First-principles data

[DD-PBE0 on HSE06 geometries] wurtzite AlN [P63mc], Be on Al's site next to Ge on Al's site, charge -1, spin 1/2, about Cs symmetry (remark: this charge is never the stable one): total spin population on the Al atoms = 0.18 electrons, total spin population on the Be atoms = 0.01 electrons, total spin population on the Ge atoms = 0.27 electrons, total spin population on the N atoms = 0.54 electrons
[HSE] α-Al₂O₃ [R3̄c], Hf(Al)-Hf(Al) associate, defect charge 0, spin quantum number 1, point symmetry close to -1 (Ci) (remark: the ground state is unsure): total spin population on the Al atoms = 0.06 electrons, total spin population on the Hf atoms = 1.38 electrons, total spin population on the O atoms = 0.56 electrons